{"formula": "AlV2", "sg": "P4_2/mnm, no. 136", "case": "biaxially strained by -1.2% in the (001) plane", "xc": "PBE", "strain component in the direction normal to (001) [%]": 0.962}
{"formula": "ordered Mg0.5Zn0.5Te", "sg": "P-4m2, no. 115", "case": "biaxially strained by +1% in the (001) plane", "xc": "PBEsol", "strain component in the direction normal to (001) [%]": -1.190}